Calculated properties

DFT-LDA gives Mg3Te2S in Cm (remark: doubtful: it includes the strain energy of another functional's geometry) an energy of mixing from MgTe and MgS in the R-3m structure of 29.67 meV/atom.